DFT results

chalcopyrite copper aluminium ditelluride, -2.4% equibiaxial strain in (001), other strain components zero by PET-OMat-S (machine-learned potential) -> energy relative to the unstrained cell 11.74 meV/atom, mean in-plane stress, positive in tension -2.973 GPa